{"formula": "orthorhombic TiIrO₄", "sg": "Cmmm, orthorhombic", "case": "neutral interstitial H atom (Hᵢ), 24 atoms per supercell, pure elements as reference", "xc": "DFT-LDA", "remark": "doubtful: it includes the strain energy of another functional's geometry", "E_form [eV]": -0.82}
{"formula": "orthorhombic Sr₂CuO₃", "sg": "Immm, orthorhombic", "case": "(001)-oriented surface, film 6.3 angstroms in thickness", "xc": "GGA-PBE", "remark": "doubtful", "average DOS within approximately ±0.2 eV of the Fermi level [states/eV per atom]": 0.109}
{"formula": "TaC", "sg": "I4/mmm", "xc": "LAK", "average DOS within approximately ±0.4 eV of the Fermi level [states/eV per atom]": 0.289}
{"formula": "trigonal SnSSe", "sg": "P3m1, trigonal", "case": "nanosheet, number of layers: 2", "xc": "HSE03", "calculated lowest direct bandgap [eV]": 1.741}
{"formula": "orthorhombic Mg₂ZnO₃", "sg": "Immm, orthorhombic", "case": "(001)-oriented surface, film 4.5 angstroms in thickness", "xc": "HSE06@PBE", "ionization potential [eV]": 5.29}
{"formula": "hexagonal MoP", "sg": "P6̄m2, hexagonal", "case": "(112̄0)-oriented surface, film 4.9 angstroms in thickness", "xc": "GGA-PBE", "surface energy σ [J m⁻²]": 2.18}
{"formula": "tetragonal NbRu₂Al", "sg": "P4/mmm, tetragonal", "case": "(110)-oriented surface, film 8.8 angstroms in thickness", "xc": "DFT-LDA", "calculated E_gap [eV]": 0.00}
{"formula": "orthorhombic GeSiO₄", "sg": "Cmmm, orthorhombic", "case": "neutral O vacancy (V_O) (next to 2 Ge and 1 Si), simulation box of 48 atoms", "xc": "r²SCAN", "calculated widest band gap in the vicinity of the Fermi level [eV]": 3.573, "calculated HOMO-LUMO gap [eV]": 3.573}
{"formula": "trigonal Sn₂SiGe₃", "sg": "P3m1, trigonal", "case": "(112̄0)-oriented surface, 4.2 Å thick hydrogen-passivated film", "xc": "GGA-PBEsol", "slab thickness between the outermost non-H nuclei [Å]": 2.230, "minimum pair distance r_min (H atoms omitted) [Å]": 2.385}
{"formula": "orthorhombic Ta₃Nb₂Si₃C₂", "sg": "Imm2, orthorhombic", "xc": "GGA-PBEsol", "remark": "doubtful: the cell and its end members may not have kept one structure", "E_mix (ref. Ta₃Nb₂C₅ and Ta₃Nb₂Si₅, both Immm) [meV/atom]": 145.6}
{"formula": "NbSi₂", "case": "thin (0001)-oriented layer, t ≈ 9 Å, outermost Nb atoms replaced with Ta", "xc": "GGA-PBE", "average DOS within approximately ±0.2 eV of the Fermi level [states/eV per atom]": 0.771}
{"formula": "trigonal ThIrGa", "sg": "P31m, trigonal", "case": "Cu-on-Ir substitution (Cu_Ir) (next to 3 Ga and 6 Th), 1 out of 9", "xc": "r2SCAN+SOC", "remark": "doubtful: it includes the strain energy of another functional's geometry", "energy of substitution [eV]": 1.55}